Compound & Space group & Method & Density of states within about 0.2 eV of the Fermi level [states/eV per atom] \\
\hline
NiAu4Cu5 & P4/mmm & HSE06 & 0.251 \\